DFT results

We ran r2SCAN on r2SCAN+rVV10 geometries on a surface N atom (bonded to 2 H and Si, and to B of the adsorbate; donating 2 H bonds to N; 0.1 Å below the adsorbate-free surface's top heavy atom) beside intact adsorbed BCl3 on β-Si3N4(0001) with 6.0 NH2 and 6.0 NH per nm² (coverage 0.67 per nm²) and found that its Bader charge of N (ground state) is -1.76 e and its Bader charge of N (with the core hole, counting its charge) is -1.54 e.
When Li incorporated on the Ga sublattice in wurtzite gallium mononitride (#186) (charge -2, atom: N with 3 Ga at 1.88 to 1.89 Å and 1 Li at 2.03 Å, 2.0 Å from the defect) is calculated with DFT-r2SCAN, the Bader charge of N (ground state) is -1.65 e and the change in the Bader charge of N (from the perfect crystal) is -0.04 e.
When an N atom (in C7H12NOZr; bonded to 2 C and Zr) of the adsorbed product of the step O-Zr(C5H5)(NMe2)2* + H2O → O-Zr(C5H5)(NMe2)(OH)* + HNMe2 (earlier: ZrCp(NMe2)3 binds at O-H and loses NMe2 as HNMe2) on α-cristobalite SiO2(101) with 4.9 single silanols per nm² (coverage 0.61 per nm²) is calculated with r2SCAN on r2SCAN+rVV10 geometries (remark: the product may have lower forms), the Bader charge of N (ground state) is -1.32 e, the Bader charge of N (with the core hole, counting its charge) is -1.22 e and the adsorbate's gain of Bader electrons with the core hole (which overstates the charge transfer) is 0.12.
We ran r2SCAN on r2SCAN+rVV10 geometries on a surface N atom (bonded to 2 Al, and to Mo of the adsorbate; 0.1 Å above the adsorbate-free surface's top heavy atom) beside the adsorbed product of the step MoO2Cl2 → MoO2Cl* + Cl* on bare AlN(10-10) (coverage 1.08 per nm²) (remark: the product may have lower forms) and found that its Bader charge of N (ground state) is -1.71 e and its Bader charge of N (with the core hole, counting its charge) is -1.41 e.
When an N atom (bonded to 2 C and Hf) of intact adsorbed Hf(NEtMe)4 on Al$_{2}$O$_{3}$(0001) (α phase, clean surface) (adsorption density 0.73 nm⁻²) is calculated with r2SCAN on r2SCAN+rVV10 geometries, the Bader charge of N (ground state) is -1.25 e, the Bader charge of N (with the core hole, counting its charge) is -1.19 e and the adsorbate's gain of Bader electrons with the core hole (which overstates the charge transfer) is 0.18.
We ran r2SCAN on r2SCAN+rVV10 geometries on an N atom (in C2H6HfN; bonded to 2 C and Hf) of the adsorbed product of the step O-H* + (O)2Hf(NMe2)2* → (O)3Hf(NMe2)* + HNMe2 (earlier: Hf(NMe2)4 binds at O-H and loses NMe2 as HNMe2, then the grafted group loses NMe2 as HNMe2 to another O-H) on hydroxylated monoclinic HfO$_{2}$ ($\bar{1}$11) facet with 2.3 terminal OH and 2.3 μ-OH groups per nm² (adsorption density 0.76 nm⁻²) (remark: the product may have lower forms) and found that its Bader charge of N (ground state) is -1.33 e, its Bader charge of N (with the core hole, counting its charge) is -1.20 e and its adsorbate's gain of Bader electrons with the core hole (which overstates the charge transfer) is 0.24.